Computed values

## Pd3Ag in P63/mmc
EAM (force field) results
mean atomic volume: 15.3 Å³/atom

## Ga4Cr2Sc in I4/mmm, tetragonal, (101) facet, 11.8 Å thick
r2SCAN meta-GGA results
remark: doubtful: the cells may be in different spin or electronic states, so their differences needn't come from the stated change
E_surf: 0.60 J/m²

## AgNaC2 in P4/mmm, tetragonal, neutral interstitial Ag, 32-atom supercell
r2SCAN meta-GGA results
max. displacement of host atoms: 1.020 Å

## PdSr2O3 in Immm, orthorhombic
revTPSS results
computed electronic band gap: 0.37 eV

## ytterbium chromite in Pnma, orthorhombic, neutral O-site vacancy (4-fold site), 40-atom supercell
r2SCAN meta-GGA results
remark: 4f levels left out; 4f moments left out
net magnetic moment of the simulation cell (spin only): 24 μB
highest spin moment of any atom: 2.869 μB

## InZn2La2 in P4/mbm, tetragonal, neutral interstitial La, 30-atom supercell
GGA-PBEsol results
density of states within about 0.4 eV of the Fermi energy: 0.801 states/eV per atom

## YSbS3 in P21/m, monoclinic, (010) facet, 6.1 Å thick
vdW-DF3-opt1 results
remark: doubtful: it includes the strain energy of another functional's geometry
E_surf: 0.81 J/m²

## stannite CFTS, substitutional Mn on the Cu site, sublattice concentration 1/8
r2SCAN meta-GGA results
remark: not the ground state
ΔE_sub: -0.41 eV

## In2Cu2SiS6 in Cc, monoclinic, neutral antisite In on the Si sublattice, 44-atom supercell
r2SCAN meta-GGA results
average outward relaxation of the first-neighbor shell around the defect: 0.215 Å
max. displacement of host atoms: 1.042 Å

## Al2CdZnAg4Te8 in C2, monoclinic
rMS-RPBEl results
density of states within about 0.4 eV of the Fermi energy: 0.512 states/eV per atom

## Y2Sc5InN8 in P4/mmm, neutral N vacancy (next to 2 In, 2 Sc and 2 Y), 32-atom cell, from the pure elements
HSE06 hybrid DFT results
remark: doubtful: it includes the strain energy of another functional's geometry
E_f: 2.31 eV

## W3Te4, (10-11) surface slab, ≈14 Å thick, Te → Se substitution at the outermost Te sites
r2SCAN meta-GGA results
electron work function: 4.94 eV

## TiNiSi in P-62m, Ge substituting for Si (next to 3 Ni and 6 Ti), 1 in 9
BEEF-vdW results
ΔE_sub: 0.50 eV

## Ba2CdAsBi in Cmc21, orthorhombic, (100) facet, 9.4 Å thick
HSE06 hybrid DFT results
computed electronic band gap: 0.74 eV

## beta-MgMoO4 in C2/m, Ru substituting for Mg (site 1 of 2), 1 in 4
r2SCAN meta-GGA results
a: 10.21 Å
lattice parameter b: 9.230 Å
c-axis lattice parameter: 7.082 Å
average distance from the dopant site to its 6 nearest neighbors: 2.069 Å
atomic volume change ΔΩ/Ω0: -0.833 %

## Co in P6/mmm, (0001) surface, 6.4 Å film
optPBE-vdW results
E_surf: 2.78 J/m²
lab value: Co (phase not stated): mean surface energy = 2.282 J/m² (high temperature, printed temperature unit doubtful)